SiO2/Si0.75Ge0.25(001) strained to Si, Si atom (bonded to 3 O at 1.64 to 1.66 Å and 1 Si at 2.51 Å; 1.3 Å from the defect's centre; 3.7 Å into the amorphous SiO2 from the interface) at an O vacancy (charge 0; 4.5 Å into the amorphous SiO2 from the interface) in a stack by PBEsol ΔSCF on HSE06 geometries (remark: atoms' shifts narrowly missed their lab check; one small model of the interface; the alloy is an ordered stand-in; a final state kept from drawing electrons into an empty level; the frozen core made Si's shifts 12% too large in test molecules; includes this model's interface dipole) => core-level Si 2p binding-energy shift (relative to the mean line inside the Si0.75Ge0.25 without the defect) 3.66 eV, initial-state part of the Si 2p shift (relative to the mean line inside the Si0.75Ge0.25 without the defect) 1.86 eV, final-state (screening) part of the Si 2p shift (relative to the mean line inside the Si0.75Ge0.25 without the defect) 1.80 eV